First-principles data

At the r2SCAN+rVV10 level, the polar Pca2₁ phase of ZrO2 with 3.12 cat.% La and 3.12 cat.% Nb (fully relaxed Zr30LaNbO64 supercell, one special quasi-random structure) (remark: not checked against measurements) shows a lattice parameter a of 5.284 Å, a unit-cell dimension along the b axis of 5.078 Å and a cell parameter c of 5.099 Å. According to r2SCAN+rVV10, rutile TiO2 with 2 Al for Ti and 1 O vacancy in 16 formula units (lowest arrangement found, (110) film at 0% biaxial strain, space group Fmm2, the ideal rutile cell's axes a ≤ b) (remark: not checked against measurements; for one orientation of the dopants) has a lattice parameter a of 4.568 Å, a length of lattice vector b of 4.568 Å, a unit-cell edge length c of 2.941 Å, a V_cell/Z of 30.68 Å³ and a greatest deviation of any interaxial angle from 90° of 1.1 degrees. According to GGA-PBEsol, TiO2 (rutile phase, 8-f.u. supercell, 1 Ti replaced with Zr) (stress-free, space group C2/m, the ideal rutile cell's axes a ≤ b) (remark: not checked against measurements) has a lattice parameter a of 4.634 Å, a length of lattice vector b of 4.634 Å, a unit-cell edge length c of 2.981 Å, a V_cell/Z of 32.01 Å³ and a greatest deviation of any interaxial angle from 90° of 0.8 degrees. At the r²SCAN level, w-Al0.83Sc0.17N with 12.5% O on the anion sublattice and 4.17% compensating vacancies on the cation sublattice (fully relaxed Al38Sc8N42O6 supercell, one special quasi-random structure) (remark: not checked against measurements) shows a lattice parameter a of 3.189 Å and a cell parameter c of 4.977 Å.